DFT results

When an O atom (bonded to 1 In and 2 Ga; 3.44 Å from the defect) at an O vacancy holding one H (charge +1; as H on metal; the missing O was bonded to 1 Ga and 2 Zn; nearest metals Ga at 1.7 Å, Zn at 2.0 Å, Ga at 3.0 Å, Zn at 3.1 Å and Ga at 3.7 Å) in InGaZnO₄ in a low-density amorphous state at 5.53 g/cm³ is calculated with r²SCAN (remark: such values missed their lab check; a learned potential made the glass), the ¹⁷O quadrupolar coupling constant C_Q is 5.51 MHz and the asymmetry ηQ of the quadrupole coupling tensor is 0.14.